Simulation summary

[LC-ωPBE] orthorhombic Zn3Se2Te (space group Imm2), -1.5% isotropic strain within the (001) plane: calculated band gap = 6.70 eV
[hybrid DFT (HSE06)] RhPSe (space group P213), at 10 GPa: calculated band gap = 1.97 eV